First-principles data

| crystal | space group | functional | remark | enthalpy of formation [eV/atom] | experiment |
|---|---|---|---|---|---|
| Ta₃VTe₈ (tantalum vanadium telluride) | P3m1 | revTPSS | doubtful: it includes the strain energy of another functional's geometry | -0.34 | - |
| ordered Sn₀.₅Ge₂.₅N₄ | R3̄m | PBE | - | 0.05 | - |
| Cs₂Se₄Si | C2/m | PBEsol | - | -0.88 | - |
| NiCu3 | R-3m | PET-OMat-S (machine-learned potential) | - | 0.00 | - |
| InGaO3 | C2/m | PBE | doubtful: it includes the strain energy of another functional's geometry | -1.58 | - |
| intermetallic FeCo₂Ni₄Cu | Pmm2 | r2SCAN | doubtful: it includes the strain energy of another functional's geometry | -0.02 | - |
| MnNi3B2C2 | P-6m2 | LDA | - | 0.24 | - |
| Ta2Si4C3Ge3 | P3m1 | rev-vdW-DF2 | - | 0.23 | - |
| C₄Hf₆N₃Ta | R3m | r2SCAN | - | -1.36 | - |
| intermetallic NdNi₃Sn₉ | R32 | PBE | - | -0.14 | - |
| intermetallic Er₃Co₁₃Al₂ | R3̄m | PBE | - | -0.20 | - |
| C₂Hf₂NTi | P3m1 | PBE | - | -1.24 | - |
| BiSb₄Tl₅ | Cm | r2SCAN+rVV10 | doubtful: it includes the strain energy of another functional's geometry | 0.15 | - |
| CdHgSTe | R3m | LDA | - | -0.36 | - |
| KLaHf2O6 | Amm2 | revPBE | - | -3.15 | - |
| Pb₂HfTiS₆ (lead hafnium titanium sulfide) | Amm2 | PBE | doubtful: it includes the strain energy of another functional's geometry | -0.94 | - |
| A15 GeNb₃ | - | WC | doubtful: it includes the strain energy of another functional's geometry | -0.33 | - |
| intermetallic Ti₂Au₃In₃ | Amm2 | SevenNet-l3i5 (machine-learned potential) | - | -0.19 | - |
| ordered CaS₀.₅Se₀.₅ | P6̄m2 | PBE | - | -1.96 | - |
| antifluorite Cu₂Te | - | SevenNet-l3i5 (machine-learned potential) | - | 0.09 | Cu2Te (phase not stated): formation enthalpy = -10 kcal/mol (298 K) |
| CaPd₂P₂ (calcium palladium phosphide) | I4/mmm | r2SCAN | - | -0.93 | - |
| HfZrTi2S8 | P3m1 | LDA | doubtful: it includes the strain energy of another functional's geometry | -1.55 | - |
| IrCoGe₂ (iridium cobalt germanide) | P2₁ | r2SCAN | - | -0.08 | - |
| TiSiC2 | P3m1 | r2SCAN+rVV10 | - | -0.24 | - |
| intermetallic OsCu₃ | P4/mmm | PBE | - | 0.26 | - |
| ordered Sc₀.₅Al₀.₅N | P4/mmm | PW91 | - | -1.43 | - |
| Hf₄N₃ (hafnium nitride) | I4/mmm | SevenNet-0 (machine-learned potential) | - | -1.55 | - |
| ordered NbAs₀.₅P₀.₅ | Cm | PET-OMat-S (machine-learned potential) | - | -0.82 | - |
| N₂OTi₂ | I4/mmm | MACE-MPA-0 (machine-learned potential) | - | -2.06 | - |
| Hf₆V₃W₄P (hafnium vanadium tungsten phosphide) | P6₃/mmc | PBE | - | -0.10 | - |
| AlB₂P₃ | R32 | PBEsol | doubtful: it includes the strain energy of another functional's geometry | 0.15 | - |
| BiGeSb₃Te₇ | P3m1 | PBEsol | doubtful: it includes the strain energy of another functional's geometry | -0.13 | - |